At the DFT (r2SCAN) level, RuPt₂Al₄ [No. 166] shows a unscreened plasma energy of free electrons of 4.89 eV, a least unscreened plasma energy over polarisations of 3.13 eV, a lowest plasmon of 20.47 eV, a sunlight absorbed by an opaque piece of 47 %, a daylight through a 10 nm film of 26 % and a width of hyperbolic range of 0.00 eV.
According to DFT (r2SCAN), Tb₃WB₇ [No. 63] has a unscreened plasma energy of free electrons of 1.58 eV, a least unscreened plasma energy over polarisations of 1.43 eV, a lowest plasmon of 18.88 eV, a sunlight absorbed by an opaque piece of 54 %, a daylight through a 10 nm film of 31 % and a width of hyperbolic range of 0.00 eV.
According to DFT (r2SCAN), La3In2Al [P-3m1] has a unscreened plasma energy of free electrons of 3.04 eV, a least unscreened plasma energy over polarisations of 2.81 eV, a lowest plasmon of 11.66 eV, a plasmonic quality −ε1/ε2 at 633 nm of 0.09, a sunlight absorbed by an opaque piece of 38 % and a daylight through a 10 nm film of 19 %.
At the DFT (r2SCAN) level, Sc₆Au₅Sn [No. 71] shows a unscreened plasma energy of free electrons of 3.93 eV, a least unscreened plasma energy over polarisations of 3.36 eV, a lowest plasmon of 12.09 eV, a sunlight absorbed by an opaque piece of 47 %, a daylight through a 10 nm film of 43 % and a width of hyperbolic range of 0.00 eV.
At the DFT (r2SCAN) level, HoNiAl [No. 189] shows a unscreened plasma energy of free electrons of 4.06 eV, a least unscreened plasma energy over polarisations of 3.30 eV, a lowest plasmon of 15.34 eV, a sunlight absorbed by an opaque piece of 41 %, a daylight through a 10 nm film of 21 % and a width of hyperbolic range of 0.00 eV.
At the DFT (r2SCAN) level, Y₈CoIr₂ [No. 12] shows a unscreened plasma energy of free electrons of 2.10 eV, a least unscreened plasma energy over polarisations of 1.61 eV, a lowest plasmon of 12.06 eV, a plasmonic quality −ε1/ε2 at 633 nm of 0.02, a sunlight absorbed by an opaque piece of 45 % and a daylight through a 10 nm film of 28 %.
At the DFT (r2SCAN) level, NbV₂Fe₃ [No. 123] shows a unscreened plasma energy of free electrons of 4.57 eV, a least unscreened plasma energy over polarisations of 3.27 eV, a lowest plasmon of 16.71 eV, a plasmonic quality −ε1/ε2 at 633 nm of 0.04, a sunlight absorbed by an opaque piece of 39 % and a daylight through a 10 nm film of 23 %.
At the DFT (r2SCAN) level, Y₃Mg₃AuZn₂ [No. 189] shows a unscreened plasma energy of free electrons of 3.56 eV, a least unscreened plasma energy over polarisations of 2.71 eV, a lowest plasmon of 3.73 eV, a width of clear window above plasmon of 0.00 eV, a plasmonic quality −ε1/ε2 at 633 nm of 0.52 and a sunlight absorbed by an opaque piece of 36 %.
At the DFT (r2SCAN) level, ScPtP [No. 189] shows a unscreened plasma energy of free electrons of 1.56 eV, a least unscreened plasma energy over polarisations of 1.35 eV, a lowest plasmon of 18.11 eV, a sunlight absorbed by an opaque piece of 51 %, a daylight through a 10 nm film of 24 % and a width of hyperbolic range of 0.00 eV.
At the DFT (r2SCAN) level, La₃Au₂Sn₄ [No. 12] shows a unscreened plasma energy of free electrons of 2.52 eV, a least unscreened plasma energy over polarisations of 2.31 eV, a lowest plasmon of 11.95 eV, a sunlight absorbed by an opaque piece of 50 %, a daylight through a 10 nm film of 28 % and a width of hyperbolic range of 0.00 eV.
According to r2SCAN+rVV10, La₄SiSeS₂ [No. 10] has a unscreened plasma energy of free electrons of 3.77 eV, a least unscreened plasma energy over polarisations of 3.61 eV, a lowest plasmon of 11.87 eV, a sunlight absorbed by an opaque piece of 60 %, a daylight through a 10 nm film of 57 % and a width of hyperbolic range of 0.00 eV.
At the DFT (r2SCAN) level, Zr₃AlN [No. 63] shows a unscreened plasma energy of free electrons of 3.73 eV, a least unscreened plasma energy over polarisations of 1.83 eV, a lowest plasmon of 16.59 eV, a sunlight absorbed by an opaque piece of 48 %, a daylight through a 10 nm film of 26 % and a width of hyperbolic range of 0.00 eV.